## Ag6Sn5 (C2/m)
HSE06 results
electronic density of states near the Fermi level (within about 0.4 eV): 0.309 states/eV per atom

## Sr3Zn8Ga3 (P-1), neutral Zn(i), 28-atom simulation cell
HISS results
electronic density of states near the Fermi level (within about 0.4 eV): 0.310 states/eV per atom

## PtNi2Al3 (P4/mmm), Ga(Al) (14-fold site), substitution level 1/12
LDA (VWN) results
electronic density of states near the Fermi level (within about 0.4 eV): 0.402 states/eV per atom

## Ta4Mo5 (I4/mmm)
rev-vdW-DF2 results
electronic density of states near the Fermi level (within about 0.4 eV): 0.685 states/eV per atom

## Sc5Ge2Te2 (Cmce), Si(Ge), substitution level 1/8
r²SCAN+SOC results
electronic density of states near the Fermi level (within about 0.4 eV): 0.787 states/eV per atom

## Fe5NiB6 (Amm2)
PBEsol results
electronic density of states near the Fermi level (within about 0.4 eV): 0.697 states/eV per atom
near-EF spin polarization: -40.24 %
largest atomic spin magnetic moment: 1.033 Bohr magnetons

## Y3Rh8Ga (Cm)
r2SCAN results
electronic density of states near the Fermi level (within about 0.4 eV): 0.860 states/eV per atom

## Nb3Te4 (P6_3/m), S(Te) (6-fold site), substitution level 1/16
HSE06 results
electronic density of states near the Fermi level (within about 0.4 eV): 0.282 states/eV per atom

## 6R-tantalum disulphide, Pd(Ta) (site 1 of 2), substitution level 1/8
rev-vdW-DF2 results
electronic density of states near the Fermi level (within about 0.4 eV): 0.540 states/eV per atom

## Mg2In9Bi (P4/mmm)
mBEEF results
electronic density of states near the Fermi level (within about 0.4 eV): 0.423 states/eV per atom

## Zr3Ti3CoSe2 (P31m), neutral Se vacancy, 27-atom cell
SG4 results
electronic density of states near the Fermi level (within about 0.4 eV): 1.001 states/eV per atom

## Sr3Cu2Zn2As4 (P-3m1)
SOGGA results
electronic density of states near the Fermi level (within about 0.4 eV): 0.106 states/eV per atom

## GeSi7C7Sn (Pmm2), neutral F(i), 32-atom simulation cell
r2SCAN results
electronic density of states near the Fermi level (within about 0.4 eV): 0.051 states/eV per atom

## Mo2Ru3Ni (Cm)
PBEsol results
electronic density of states near the Fermi level (within about 0.4 eV): 1.004 states/eV per atom

## Nb2Pd4InGa (Pmmm)
BEEF-vdW results
electronic density of states near the Fermi level (within about 0.4 eV): 0.660 states/eV per atom

## elemental manganese (I-43m), Ag(Mn) (site 4 of 4), substitution level 1/29
PBEsol results
remark: doubtful: the cells may be in different spin or electronic states, so their differences needn't come from the stated change
electronic density of states near the Fermi level (within about 0.4 eV): 1.308 states/eV per atom
near-EF spin polarization: 2.91 %
total spin magnetic moment of the cell: 6.931 Bohr magnetons
largest atomic spin magnetic moment: 2.249 Bohr magnetons

## Sc3S2 (R-3m), neutral Ar interstitial, 35-atom cell
r²SCAN+D3(BJ) results
electronic density of states near the Fermi level (within about 0.4 eV): 0.598 states/eV per atom

## Ti5Co3 (P4/mmm), Ni(Co) (13-fold site), substitution level 1/12
PBEsol results
electronic density of states near the Fermi level (within about 0.4 eV): 0.992 states/eV per atom
near-EF spin polarization: 0.15 %
total spin magnetic moment of the cell: 1.947 Bohr magnetons
largest atomic spin magnetic moment: 0.441 Bohr magnetons

## Sr2HfPt4Ge3 (C222), Au(Pt) (site 1 of 3), substitution level 1/12
r2SCAN results
electronic density of states near the Fermi level (within about 0.4 eV): 0.521 states/eV per atom

## dihafnium silicide (I4/mcm), Ta(Hf), substitution level 1/16
HSE06 results
electronic density of states near the Fermi level (within about 0.4 eV): 0.292 states/eV per atom

## TaWMoSe6 (Cm), neutral V(Se) (site 1 of 6), 27-atom simulation cell
HSE12 results
electronic density of states near the Fermi level (within about 0.4 eV): 0.211 states/eV per atom

## Ti2AlC (R-3m), neutral V(C), 28-atom simulation cell
optPBE-vdW results
electronic density of states near the Fermi level (within about 0.4 eV): 0.596 states/eV per atom

## Fe5PtPd2Ni2 (P4mm), Pb(Pd) (site 1 of 2), doped with 12.5% lead
r2SCAN results
electronic density of states near the Fermi level (within about 0.4 eV): 0.668 states/eV per atom
near-EF spin polarization: -57.44 %
total spin magnetic moment of the cell: 70.29 Bohr magnetons
largest atomic spin magnetic moment: 3.220 Bohr magnetons

## β-technetium(III) chloride, neutral V(Cl) (site 2 of 2), 32-atom simulation cell
rVV10 results
electronic density of states near the Fermi level (within about 0.4 eV): 0.776 states/eV per atom

## Pd5AuAs (P4/mmm)
BEEF-vdW results
electronic density of states near the Fermi level (within about 0.4 eV): 0.523 states/eV per atom

## NbW6Mo5 (Immm)
LDA results
electronic density of states near the Fermi level (within about 0.4 eV): 0.507 states/eV per atom

## Au3Sb2 (P2_1/c), neutral Sb(Au) (4-fold site), 30-atom simulation cell
WC results
electronic density of states near the Fermi level (within about 0.4 eV): 0.364 states/eV per atom

## Hf6ZrC3N4 (C2/m), neutral C vacancy (site 2 of 2), 42-atom cell
r²SCAN+SOC results
electronic density of states near the Fermi level (within about 0.4 eV): 0.231 states/eV per atom

## Ti2PdIn (P4/mmm), Ag(Pd), substitution level 1/8
r²SCAN+rVV10 results
electronic density of states near the Fermi level (within about 0.4 eV): 1.098 states/eV per atom

## molybdenum monophosphide (P3m1), Na(Mo), substitution level 1/18
r2SCAN results
electronic density of states near the Fermi level (within about 0.4 eV): 0.373 states/eV per atom

## HfPd2In (P4/mmm), neutral In(Pd), 32-atom simulation cell
r²SCAN+D3(BJ)-ATM+SOC results
electronic density of states near the Fermi level (within about 0.4 eV): 0.397 states/eV per atom

## TaPt2S3Se3 (P3m1), neutral V(Ta), 36-atom simulation cell
optB88-vdW results
electronic density of states near the Fermi level (within about 0.4 eV): 0.271 states/eV per atom